HSE03 predicts that ScIn2AlN4 (P-42m) (cell parameters taken from ScGa2AlN4) has a calculated direct band gap of 3.083 eV.
HSEsol predicts that Mg2SnSiO6 (R3) (+2.4% strain applied along the [0001] axis) has a calculated direct band gap of 5.024 eV.